{"formula": "Y-Mn-Al compound YMn4Al8", "sg": "I4/mmm, no. 139", "xc": "DFT-r2SCAN", "shear modulus of elasticity [GPa]": 83, "Young's modulus [GPa]": 193}
{"formula": "Cs2S7Sb4", "sg": "C2/c, no. 15", "xc": "r2SCAN+rVV10", "shear modulus of elasticity [GPa]": 10, "Young's modulus [GPa]": 25}
{"formula": "MgGaAlS4 (magnesium gallium aluminum sulfide)", "sg": "I-4, no. 82", "xc": "DFT-r2SCAN", "shear modulus of elasticity [GPa]": 24, "Young's modulus [GPa]": 61}
{"formula": "Hf-Zr compound HfZr", "sg": "P-6m2, no. 187", "xc": "DFT-r2SCAN", "shear modulus of elasticity [GPa]": 53, "Young's modulus [GPa]": 135}